Calculated properties

Within PBEsol on r2SCAN+rVV10 geometries, Y-substituted anatase TiO<sub>2</sub> with 2 Y on the Ti sublattice and 1 vacancy on the O sublattice per 24 f.u. (lowest arrangement found, stress-free, space group Pm, the ideal anatase cell's axes a ≤ b) (remark: this method missed its lab check) is found to have an optical permittivity along a of 6.17, an optical permittivity along b of 6.39 and an optical permittivity along c of 5.83.

perovskite-type LaLuO<sub>3</sub> ((110) film at 0% biaxial strain, space group P-1, pseudocubic axes a ≤ b) was studied in LDA (remark: the same calculation in PBEsol on the r2SCAN+rVV10 structure missed its lab check), where its optical permittivity along a equals 4.52, its optical permittivity along b equals 4.74 and its optical permittivity along c equals 4.74.

Within PBEsol on r2SCAN+rVV10 geometries, a perovskite-type BaTiO<sub>3</sub>/BaZrO<sub>3</sub> superlattice with (110) interfaces (2 and 2 cation planes in turn, stress-free, space group Pma2, pseudocubic axes a ≤ b) (remark: this method missed its lab check) is found to have an optical permittivity along a of 5.51, an optical permittivity along b of 5.51 and an optical permittivity along c of 5.11.

perovskite SrHfO3 with 2 Na for Sr and 1 O vacancy in 8 formula units (lowest arrangement found, stress-free, space group Pm, pseudocubic axes a ≤ b ≤ c) was studied in LDA (remark: the same calculation in PBEsol on the r2SCAN+rVV10 structure missed its lab check), where its optical permittivity along a equals 4.33, its optical permittivity along b equals 4.33 and its optical permittivity along c equals 4.26.

Within LDA, (V, Li) co-doped rutile TiO<sub>2</sub> with 3 V and 1 Li on Ti sites in 16 formula units (lowest arrangement found, stress-free, space group Cm, the ideal rutile cell's axes a ≤ b) (remark: the same calculation in PBEsol on the r2SCAN+rVV10 structure missed its lab check) is found to have an optical permittivity along a of 7.30, an optical permittivity along b of 7.30 and an optical permittivity along c of 8.39.

perovskite BaTiO<sub>3</sub> with 1 Ba replaced by La and 1 Ti by Al in a supercell of 8 formula units (one quasi-random cell, stress-free, space group R3m, pseudocubic axes a ≤ b ≤ c) was studied in LDA (remark: the same calculation in PBEsol on the r2SCAN+rVV10 structure missed its lab check), where its optical permittivity along a equals 6.22, its optical permittivity along b equals 6.22 and its optical permittivity along c equals 6.22.

perovskite SrZrO<sub>3</sub> with 1 substitutional Ca_Zr and 1 V_O in 8 formula units (lowest arrangement found, stress-free, space group P1, pseudocubic axes a ≤ b ≤ c) was studied in PBEsol on r2SCAN+rVV10 geometries (remark: this method missed its lab check), where its optical permittivity along a equals 4.49, its optical permittivity along b equals 4.44 and its optical permittivity along c equals 4.48.

perovskite SrZrO3 with 1 N for O and 1 F for O in 8 formula units (lowest arrangement found, stress-free, space group P1, pseudocubic axes a ≤ b ≤ c) was studied in PBEsol on r2SCAN+rVV10 geometries (remark: this method missed its lab check), where its optical permittivity along a equals 4.64, its optical permittivity along b equals 4.67 and its optical permittivity along c equals 4.71.

perovskite KTaO3 ((110) film at +2% biaxial strain, space group Cmm2, pseudocubic axes a ≤ b) was studied in PBEsol on r2SCAN+rVV10 geometries (remark: this method missed its lab check), where its optical permittivity along a equals 5.39, its optical permittivity along b equals 5.39 and its optical permittivity along c equals 5.02.

Sr<sub>5</sub>Ti<sub>4</sub>O<sub>13</sub> in the Ruddlesden-Popper structure with 4 substitutional Ca on the Sr sublattice per 2-formula-unit cell (lowest arrangement found, stress-free, space group C2221, the ideal Ruddlesden-Popper cell's axes a ≤ b) was studied in LDA (remark: the same calculation in PBEsol on the r2SCAN+rVV10 structure missed its lab check), where its optical permittivity along a equals 5.91, its optical permittivity along b equals 5.91 and its optical permittivity along c equals 5.70.

Within PBEsol, anatase-phase TiO<sub>2</sub> with 1 Ti replaced by Pb and 2 O replaced by F in a cell of 16 formula units (lowest arrangement found, stress-free, space group P-4m2, the ideal anatase cell's axes a ≤ b) (remark: the same calculation in PBEsol on the r2SCAN+rVV10 structure missed its lab check) is found to have an optical permittivity along a of 6.32, an optical permittivity along b of 6.32 and an optical permittivity along c of 6.09.

anatase TiO2 with 1 Ga for Ti and 1 Sb for Ti in 16 formula units (lowest arrangement found, stress-free, space group Pm, the ideal anatase cell's axes a ≤ b) was studied in PBEsol on r2SCAN+rVV10 geometries (remark: this method missed its lab check), where its optical permittivity along a equals 6.41, its optical permittivity along b equals 6.36 and its optical permittivity along c equals 5.96.

perovskite (SrTiO<sub>3</sub>)_8 containing 4 substitutional Ba at Sr positions (one quasi-random cell, (111) film clamped to the lattice of SrRuO3, space group Cc, pseudocubic axes a ≤ b ≤ c) was studied in LDA (remark: the same calculation in PBEsol on the r2SCAN+rVV10 structure missed its lab check; for one orientation of the dopants), where its optical permittivity along a equals 6.44, its optical permittivity along b equals 6.44 and its optical permittivity along c equals 6.43.

anatase-type TiO<sub>2</sub> with Ti-site co-doping by 3 P and 1 Li per 16 formula units (lowest arrangement found, stress-free, space group P1, the ideal anatase cell's axes a ≤ b) was studied in PBEsol (remark: the same calculation in PBEsol on the r2SCAN+rVV10 structure missed its lab check), where its optical permittivity along a equals 5.29, its optical permittivity along b equals 5.14 and its optical permittivity along c equals 4.91.

Within LDA, rock-salt MgO with 2 Ga in place of Mg and 2 Li in place of Mg in a 16 f.u. cell (lowest arrangement found, stress-free, space group P4/mmm, pseudocubic axes a ≤ b ≤ c) (remark: the same calculation in PBEsol on the r2SCAN+rVV10 structure missed its lab check) is found to have an optical permittivity along a of 3.31, an optical permittivity along b of 3.28 and an optical permittivity along c of 3.28.

Within PBEsol on r2SCAN+rVV10 geometries, perovskite-phase BaTiO<sub>3</sub> with 2 neodymium substituted for barium and 1 barium vacancy for every 8 formula units (lowest arrangement found, stress-free, space group P4mm, pseudocubic axes a ≤ b ≤ c) (remark: this method missed its lab check) is found to have an optical permittivity along a of 6.44, an optical permittivity along b of 6.44 and an optical permittivity along c of 5.86.

Within LDA, rutile-type TiO<sub>2</sub> incorporating 3 B on the Ti sublattice and 1 B in the interstices per 16 formula units (lowest arrangement found, stress-free, space group P1, the ideal rutile cell's axes a ≤ b) (remark: the same calculation in PBEsol on the r2SCAN+rVV10 structure missed its lab check; the rutile cell can't hold a distortion that may lower it) is found to have an optical permittivity along a of 6.20, an optical permittivity along b of 6.31 and an optical permittivity along c of 6.86.

Ruddlesden-Popper-type Sr<sub>4</sub>Ti<sub>3</sub>O<sub>10</sub> with 1 La and 1 Sc substituting for Sr and Ti, respectively, per 2 formula units (lowest arrangement found, stress-free, space group P1, the ideal Ruddlesden-Popper cell's axes a ≤ b) was studied in LDA (remark: the same calculation in PBEsol on the r2SCAN+rVV10 structure missed its lab check; the Ruddlesden-Popper cell can't hold tilts that may lower it), where its optical permittivity along a equals 5.45, its optical permittivity along b equals 5.51 and its optical permittivity along c equals 5.30.

perovskite SrZrO<sub>3</sub> with 1 Zr replaced by Sc and 1 O by F in a supercell of 8 formula units (lowest arrangement found, stress-free, space group P1, pseudocubic axes a ≤ b ≤ c) was studied in PBEsol (remark: the same calculation in PBEsol on the r2SCAN+rVV10 structure missed its lab check), where its optical permittivity along a equals 4.58, its optical permittivity along b equals 4.46 and its optical permittivity along c equals 4.59.